## [WO2F3(OH)]²⁻ dianion in the aqueous phase, distorted octahedron, spin multiplicity 1
ωB97M-V/SMD//B3LYP-D4 with no outer waters results
orbital energy of the HOMO: -10.032 eV
LUMO level (possibly a diffuse orbital): 1.080 eV
implicit solvation energy: -878.4 kJ mol⁻¹
dipole moment (origin at the center of mass): 2.39 D